First-principles data

Br6 Cs1 In2 Y1 (R3) by MACE-MPA-0 (machine-learned potential) => volume 44.3 Å³ per atom
Al1 Bi1 In1 Sb1 (Pmm2) by PET-OMat-S (machine-learned potential) => volume 34.9 Å³ per atom
Al1 S2 Tl1 (I-4m2) by rSCAN (remark: doubtful: it includes the strain energy of another functional's geometry) => formation energy -1.00 eV per atom
Cl6 Rb3 Y1 (R-3) by r2SCAN+D3(BJ)-ATM => lowest optical phonon at the zone centre (negative if imaginary) 46.82 cm⁻¹, mean electronic relative permittivity 2.385, long-wavelength refractive index (mean over directions) 1.544, birefringence (extraordinary less ordinary index) 0.004
ordered Mg0.75Zn1.25Ge (P-43m) by hybrid DFT (HSE06) (remark: doubtful: the cell and its end members may not have kept one structure) => energy of mixing from Mg2Ge and Zn2Ge in the Fm-3m structure -7.498 meV/atom
HfSiGe2O8 (Cmm2) by r2SCAN+rVV10 (remark: doubtful: it includes the strain energy of another functional's geometry) => formation energy -2.53 eV per atom
Ge1 Te2 Y3 (P-3m1) by DFT-PBEsol => volume 27.1 Å³ per atom
P1 S1 Ti1 (Immm) by DFT (r2SCAN) => density 3.973 g/cm³, mean distance to the nearest neighbour 2.394 Å, lattice constant a 3.347 Å, lattice constant b 4.731 Å, lattice constant c 11.71 Å, mean distance from the S site to its 4 nearest neighbours 2.511 Å
Be1 Br4 Li2 (I-42m) by DFT-PBEsol (remark: doubtful) => hole mass (harmonic mean over directions) 2.322 m_e
As4 B1 Ga1 In2 (Pmm2) by Hartree-Fock (remark: doubtful) => theoretical smallest direct gap 6.054 eV
ordered LaZnAl2Si0.5Ge0.5 (Amm2) by PET-OMAD-S (machine-learned potential) => formation energy -0.43 eV per atom
Bi1 Li2 Sb1 Se4 (P2/m) by hybrid DFT (HSE06) => theoretical band gap 1.28 eV
Ca2HgGe (Fm-3m) by MACE-MPA-0 (machine-learned potential) => lowest optical phonon at the zone centre (negative if imaginary) 71.04 cm⁻¹
B1 Si1 Ta2 (P6_3/mmc) by PET-OMat-S (machine-learned potential) => bulk modulus 202 GPa
Cu1 Ga2 Pd2 Sc1 (P-3m1) by DFT (r2SCAN) => density of states within about 0.2 eV of the Fermi level 0.408 states/eV per atom
Si2 Ta1 Ti3 (Cmmm) by SevenNet-l3i5 (machine-learned potential) => formation energy -0.53 eV per atom
Pt1 Rh2 Zn1 (I4/mmm) by DFT-PBEsol => formation energy -0.20 eV per atom
Br6 Mo1 (P-31m) by rVV10 => volume 28.9 Å³ per atom
I2 Lu2 Pb1 (R-3m), biaxially strained by -1.5% in the (0001) plane by HISS => theoretical smallest direct gap 1.171 eV
Zr3NiPdCuAl3 (P-6) by DFT-PBEsol => resistivity at 300 K 66.3 μΩ cm
HfTiSi2C4 (P3m1) by MS0 => mean electron effective mass 0.64 electron masses
Sr4PbTe5 (I4/m) by DFT (r2SCAN) => theoretical smallest direct gap 2.228 eV
ordered In0.5Al0.5P0.5Sb0.5 (Pmm2), at p = 6 GPa by r2SCAN+D4 => theoretical band gap 0.66 eV
ordered ZnSe0.5Te0.5 (Pmn2_1) by DFT-PBEsol => formation energy -0.52 eV per atom
ordered Cd0.8Mg0.2S0.8Se0.2 (R3m), biaxially strained by +0.8% in the (11-20) plane by PET-OMAD-S (machine-learned potential) => volume 25.1 Å³ per atom
Ag3 Al2 Au3 (P-62m) by DFT (LDA) => density of states within about 0.2 eV of the Fermi level 0.234 states/eV per atom
Ge1 Zn2 (Fm-3m) by HISS => theoretical band gap 0.00 eV
Mg1 Pb2 S2 Se1 (P-3m1) by OFR2 => volume 23.8 Å³ per atom
Cd1 La3 O1 (Pm-3m), ε_[110] = +1%, uniaxial by DFT (r2SCAN) => theoretical band gap 0.00 eV
Al2 Ca3 Se6 (R3) by rSCAN => mean electron effective mass 0.32 electron masses
Bi1 S3 Sc1 (R3c), ε_[1-100] = -1.6%, uniaxial by DFT-PBEsol => theoretical smallest direct gap 1.496 eV
Ag3 Cu1 Mg1 Sc1 (R3m) by DFT-PBEsol => volume 17.5 Å³ per atom